Calculated properties

| Formula | Symmetry | Theory | Remark | Calculated Eg [eV] | experiment |
|---|---|---|---|---|---|
| cubic Ru2SbTb | Fm-3m | HSE06 hybrid DFT | 4f levels left out | 0.22 | - |
| orthorhombic copper iodide | Cmcm | r²SCAN+rVV10 | - | 2.05 | CuI (F-43m): band gap = 2.95 eV (298 K) |
| celestine (strontium sulfate) | - | HSE06 hybrid DFT | - | 8.21 | - |
| BeV2O6 | C2 | DD-r²SCANH | - | 5.18 | - |
| Aurivillius-phase strontium bismuth tantalate | Cmc21 | an optimally tuned hybrid with spin-orbit coupling | - | 4.26 | band gap = 3.94 eV (photoconductivity) |
| monoclinic BrCs2F2H | C2/m | DD-r²SCANH with spin-orbit coupling | - | 7.67 | - |
| orthorhombic AsCsZn | Cmce | DD-RSH-CAM with spin-orbit coupling | - | 1.67 | - |
| TaNbNF7 | Ima2 | r²SCAN+rVV10 | - | 2.55 | - |